Simulation summary

[r2SCAN+rVV10] Co2Fe2Mn3 [R3m, #160], biaxial ε∥ = +0.5%, (0001) plane: density of states within about 0.2 eV of the Fermi energy = 1.431 states/eV per atom
[LDA] Pd5IrSi3 [I-4m2, #119]: density of states within about 0.2 eV of the Fermi energy = 0.315 states/eV per atom
[WC] Ni5Mn4 [I4/mmm, #139] (remark: not the ground state): density of states within about 0.2 eV of the Fermi energy = 1.060 states/eV per atom, spin polarization P close to the Fermi level = 5.86 %, highest spin moment of any atom = 3.339 μ_B
[LAK] La5As4Bi [I4/mmm, #139]: density of states within about 0.2 eV of the Fermi energy = 0.055 states/eV per atom
[HISS] AgCu4Ir [P3m1, #156]: density of states within about 0.2 eV of the Fermi energy = 0.367 states/eV per atom
[PBEsol] PdHf2N [Cmcm, #63]: density of states within about 0.2 eV of the Fermi energy = 0.640 states/eV per atom, Hill-averaged shear modulus GH = 78.31 GPa, Young's modulus (Voigt–Reuss–Hill average) = 208.1 GPa, polycrystalline Poisson's ratio ν (Hill average) = 0.329, longitudinal sound speed in the polycrystalline material = 4.762 km s⁻¹, polycrystalline shear wave velocity = 2.406 km s⁻¹
[BEEF-vdW] Pd7Pb [Fm-3m], at 4 GPa: density of states within about 0.2 eV of the Fermi energy = 1.309 states/eV per atom
[PBEsol] Ti3Sn [Pm-3m], +1.6% biaxial strain in the (001) plane (remark: doubtful: the average over energy may be far from the value at the Fermi level itself, and can even change the other way): density of states within about 0.2 eV of the Fermi energy = 1.421 states/eV per atom
[PBEsol] AgCuPS4 [I-4], -1.5% biaxial strain in the (001) plane: density of states within about 0.2 eV of the Fermi energy = 0.746 states/eV per atom, strain energy per atom = 1.315 meV atom⁻¹, mean in-plane stress (negative in compression) = -0.475 GPa
[HSE06] FeCaC [P4/nmm, #129]: density of states within about 0.2 eV of the Fermi energy = 0.235 states/eV per atom
[r2SCAN] W5Mo2 [R-3m, #166], lattice fixed to that of Ta2W5: density of states within about 0.2 eV of the Fermi energy = 0.442 states/eV per atom, Hill-averaged shear modulus GH = 136.1 GPa, Young's modulus (Voigt–Reuss–Hill average) = 348.5 GPa, C11 = 440.3 GPa, C12 = 174.0 GPa, C13 = 184.3 GPa
[LDA] IrCuI6 [C2/m, #12]: density of states within about 0.2 eV of the Fermi energy = 0.834 states/eV per atom
[SCAN+rVV10] Sn2Ag6Sr [P4/mmm, #123]: density of states within about 0.2 eV of the Fermi energy = 0.277 states/eV per atom
[r2SCAN] CuPt3Co3 [Cm, #8], +6.75% [001]/[010] shear strain: density of states within about 0.2 eV of the Fermi energy = 0.697 states/eV per atom, spin polarization P close to the Fermi level = -58.06 %, highest spin moment of any atom = 2.103 μ_B
[PBEsol] Al3TiHf4 [Fmmm, #69], biaxial ε∥ = +4.5%, (001) plane: density of states within about 0.2 eV of the Fermi energy = 0.958 states/eV per atom, strain energy per atom = 38.05 meV atom⁻¹, mean in-plane stress (negative in compression) = 7.653 GPa
[LDA] ScSbS [P4/nmm, #129] (remark: doubtful: the k-mesh, or the interpolation on it, may be too coarse): density of states within about 0.2 eV of the Fermi energy = 0.084 states/eV per atom
[PBEsol] alpha-molybdenum monoboride, uniaxially strained by +2% along [001]: density of states within about 0.2 eV of the Fermi energy = 0.337 states/eV per atom, strain energy per atom = 5.861 meV atom⁻¹, axial stress under uniaxial loading (tensile positive) = 9.085 GPa
[optB86b-vdW] Ge3S4Te2 [C2/m, #12]: density of states within about 0.2 eV of the Fermi energy = 0.200 states/eV per atom
[OFR2] VCu3 [P63/mmc] (remark: not the ground state): density of states within about 0.2 eV of the Fermi energy = 0.858 states/eV per atom, spin polarization P close to the Fermi level = 16.84 %, highest spin moment of any atom = 1.574 μ_B
[LDA] Nb7Ta2 [C2/m, #12], at 8 GPa: density of states within about 0.2 eV of the Fermi energy = 1.389 states/eV per atom
[HSE06] RhZr3Hf3Sb2 [P-62m, #189]: density of states within about 0.2 eV of the Fermi energy = 0.424 states/eV per atom
[r2SCAN+rVV10] 6R-tantalum diselenide, biaxial ε∥ = +0.5%, (0001) plane: density of states within about 0.2 eV of the Fermi energy = 0.605 states/eV per atom, strain energy per atom = 0.695 meV atom⁻¹, mean in-plane stress (negative in compression) = 0.981 GPa
[TM] Pt3CaB [P4mm, #99]: density of states within about 0.2 eV of the Fermi energy = 0.342 states/eV per atom
[TPSS] SrMgPt2Si2 [P-3m1]: density of states within about 0.2 eV of the Fermi energy = 0.365 states/eV per atom